DFT results

Task: estimate the rev-vdW-DF2 result for rhombohedral Ge3Sc2Se3Te3 (space group R3m) (at 1 gigapascals).
Answer: density of states within about 0.4 eV of the Fermi level 0.251 states/eV per atom

Q: What does LAK give for tetragonal ScTiRu6B (space group P4_2/mmc)?
A: The density of states within about 0.4 eV of the Fermi level is 1.038 states/eV per atom.

Task: estimate the DFT-PBEsol result for tetragonal Pd9AgBi2 (space group P4/mmm) (at 2 gigapascals).
Answer: density of states within about 0.4 eV of the Fermi level 0.639 states/eV per atom

Task: estimate the DFT-PBEsol result for trigonal Zr27O49 (space group P3m1) ((11-20) biaxial strain, ε∥ = +1.6%, ε⊥ = 0) (remark: doubtful: this method may have relaxed the cell to another structure than the given one).
Answer: density of states within about 0.4 eV of the Fermi level 0.212 states/eV per atom

Q: What does SG4 give for triclinic Li7Nb12O24 (space group P-1)?
A: The density of states within about 0.4 eV of the Fermi level is 0.419 states/eV per atom.

Task: estimate the DFT-PBEsol result for tetragonal Ni6CuAgGa4 (space group I4/mmm).
Answer: density of states within about 0.4 eV of the Fermi level 0.506 states/eV per atom, shear modulus (Hill average) 41.87 GPa, Young's modulus (Hill average) 116.3 GPa, elastic constant C11 274.5 GPa, elastic constant C12 78.74 GPa and elastic constant C13 170.1 GPa

Q: What does rVV10 give for hexagonal NbS2 (space group P6_3/mmc) (uniaxial [11-20] strain of -1%)?
A: The density of states within about 0.4 eV of the Fermi level is 0.608 states/eV per atom, the energy relative to the unstrained cell is 0.830 meV/atom and the uniaxial stress, positive in tension is -1.501 GPa.

Q: What does DFT (r2SCAN) give for MgScAu4Zn2 (space group R3m) (R3m order with 50% unlike pairs)?
A: The density of states within about 0.4 eV of the Fermi level is 0.365 states/eV per atom and the energy relative to the R-3m order with 100% unlike pairs is 32.24 meV/atom.

Q: What does DFT (r2SCAN) give for monoclinic Ca8Ni3Pt (space group Pm) (ε = -2.4% along [001], all other strain components zero)?
A: The density of states within about 0.4 eV of the Fermi level is 0.693 states/eV per atom, the energy relative to the unstrained cell is 2.744 meV/atom and the uniaxial stress, positive in tension is -1.187 GPa.

Q: What does HSEsol give for AlGa3Sn4S4 (space group Pm) (at 4.5 GPa) (remark: doubtful: the cells may differ in a second way, such as a distortion that only some of them made, so their differences needn't come from the stated change)?
A: The density of states within about 0.4 eV of the Fermi level is 0.216 states/eV per atom.

Q: What does optB88-vdW give for monoclinic TiHfZrTaSe8 (space group Cm) (at 1 gigapascals)?
A: The density of states within about 0.4 eV of the Fermi level is 0.376 states/eV per atom.

Q: What does BLYP give for monoclinic Pd2AlSn (space group P2_1/c) (uniaxial [001] strain of -2.4%)?
A: The density of states within about 0.4 eV of the Fermi level is 0.286 states/eV per atom.

Task: estimate the r²SCAN+D3(BJ) result for trigonal Hf3Ti2Se9Te (space group P3m1) (remark: doubtful: the average over energy may be far from the value at the Fermi level itself, and can even change the other way).
Answer: density of states within about 0.4 eV of the Fermi level 0.206 states/eV per atom

Task: estimate the DFT-PBEsol result for hexagonal FeCo3Ni3 (space group P6_3/m) (-2.4% equibiaxial strain in (0001)).
Answer: density of states within about 0.4 eV of the Fermi level 0.818 states/eV per atom, spin polarisation near the Fermi level -45.66 %, largest spin moment on one atom 2.559 μB, energy relative to the unstrained cell 20.72 meV/atom and mean in-plane stress, positive in tension -13.81 GPa

Q: What does MS0 give for hexagonal Hf2Cr3Si (space group P6_3/mmc)?
A: The density of states within about 0.4 eV of the Fermi level is 0.844 states/eV per atom.

Q: What does DFT (r2SCAN) give for rhombohedral AlCo3 (space group R-3m)?
A: The density of states within about 0.4 eV of the Fermi level is 0.810 states/eV per atom, the spin polarisation near the Fermi level is -63.96 % and the largest spin moment on one atom is 1.600 μB.